Simulation summary

## bare W(110), (tert-butylimido)tris(dimethylamido)tantalum adsorbed on a full inhibitor layer of aniline (bound by aniline → C6H6N* + ½ H2; 2.7 per nm²), 1.48 nm² cell, gas at 10 Pa
transition-state theory on rev-vdW-DF2//r²SCAN+rVV10 results
remark: not checked against measurements; with estimated vibrations
log10(equilibrium coverage) of the molecularly adsorbed species at 250 °C, as a fraction of sites and with reactions neglected: -8.7